{"formula": "interstitial H in non-crystalline In-W oxide of metal ratio In:W = 14:1", "case": "sample #2 (156 atoms), Fermi level at the CBM, relative to ½H2", "xc": "HSE", "remark": "a learned potential made the glass; not checked against measurements; includes a lasting rearrangement of the glass", "formation energy E_f at the most favorable site for OH with two neighboring trapped electrons at charge -1 [eV]": 0.14}
{"formula": "interstitial H in non-crystalline In-W oxide of metal ratio In:W = 5:1", "case": "sample #3 (165 atoms), Fermi level at the CBM, relative to ½H2", "xc": "HISS", "remark": "a learned potential made the glass; not checked against measurements", "defect formation energy at the lowest-energy site, q = +1 [eV]": -0.42, "formation energy at the most stable site in charge state -1 (hydride only at charge -1) [eV]": 0.03, "formation energy E_f at the most favorable site for OH with two neighboring trapped electrons at charge -1 [eV]": -0.84}
{"formula": "interstitial H in amorphous In-Ga-Sn-Zn oxide (In:Ga:Sn:Zn = 2:1:1:2)", "case": "145-atom sample no. 6, Fermi level at the conduction band minimum, against ½H2", "xc": "HSE06 (relaxed in HSE06)", "remark": "a learned potential made the glass; not checked against measurements", "defect formation energy at the lowest-energy site, q = +1 [eV]": -1.47, "formation energy at the most stable site in charge state -1 (hydride only at charge -1) [eV]": 0.83}
{"formula": "interstitial H in non-crystalline Sn-Zn oxide of metal ratio Sn:Zn = 1:1", "case": "sample #4 (155 atoms), Fermi level at the CBM, relative to ½H2", "xc": "HSE06 (relaxed in HSE06)", "remark": "a learned potential made the glass; not checked against measurements", "defect formation energy at the lowest-energy site, q = +1 [eV]": -1.28, "formation energy at the most stable site in charge state -1 (hydride only at charge -1) [eV]": 0.81, "formation energy E_f at the most favorable site for OH with two neighboring trapped electrons at charge -1 [eV]": -0.37}
{"formula": "interstitial hydrogen in amorphous indium gallium zinc oxide (In:Ga:Zn = 2:2:1)", "case": "sample #2 (168 atoms), Fermi level at the CBM, relative to ½H2", "xc": "DD-PBE0", "remark": "a learned potential made the glass; not checked against measurements", "formation energy at the most stable site in charge state -1 (hydride only at charge -1) [eV]": -0.23}
{"formula": "interstitial H in amorphous In-Sn oxide (In:Sn = 9:1)", "case": "153-atom sample no. 4, Fermi level at the conduction band minimum, against ½H2", "xc": "HSE", "remark": "a learned potential made the glass; not checked against measurements; includes a lasting rearrangement of the glass", "formation energy E_f at the most favorable site for OH with two neighboring trapped electrons at charge -1 [eV]": 0.89}
{"formula": "interstitial hydrogen in amorphous indium gallium zinc oxide (In:Ga:Zn = 1:4:1)", "case": "sample #3 (174 atoms), Fermi level at the CBM, relative to ½H2", "xc": "DD-PBE0", "remark": "a learned potential made the glass; not checked against measurements", "defect formation energy at the lowest-energy site, q = +1 [eV]": 0.05}
{"formula": "hydrogen interstitial (H_i) in low-density amorphous InGaZnO4, density 5.53 g/cc", "case": "sample #4 (168 atoms), Fermi level at the CBM, relative to ½H2", "xc": "HISS", "remark": "a learned potential made the glass; not checked against measurements", "defect formation energy at the lowest-energy site, q = +1 [eV]": -0.78}
{"formula": "interstitial H in amorphous Ga-Zn oxide (Ga:Zn = 1:1)", "case": "162-atom sample no. 7, Fermi level at the conduction band minimum, against ½H2", "xc": "DD-PBE0", "remark": "a learned potential made the glass; not checked against measurements; includes a lasting rearrangement of the glass", "formation energy E_f at the most favorable site for OH with two neighboring trapped electrons at charge -1 [eV]": -0.14}
{"formula": "interstitial hydrogen in amorphous indium gallium magnesium oxide (In:Ga:Mg = 1:1:1)", "case": "sample #2 (154 atoms), Fermi level at the CBM, relative to ½H2", "xc": "DD-PBE0", "remark": "a learned potential made the glass; not checked against measurements", "defect formation energy at the lowest-energy site, q = +1 [eV]": -0.02, "formation energy at the most stable site in charge state -1 (hydride only at charge -1) [eV]": 0.01}
{"formula": "an O vacancy in amorphous In-Ga-Zn oxide (In:Ga:Zn = 2:1:1)", "case": "171-atom sample no. 5, Fermi level at the conduction band minimum, against ½O2", "xc": "HSE06 (relaxed in HSE06)", "remark": "a learned potential made the glass; not checked against measurements", "defect formation energy at the lowest-energy site, q = +2 [eV]": 1.94}
{"formula": "interstitial H in amorphous In2O3 (in cells of 150 atoms)", "case": "150-atom sample no. 6, Fermi level at the conduction band minimum, against ½H2", "xc": "r²SCAN", "remark": "a learned potential made the glass; not checked against measurements", "defect formation energy at the lowest-energy site, q = +1 [eV]": -1.86, "formation energy at the most stable site in charge state -1 (hydride only at charge -1) [eV]": 1.09}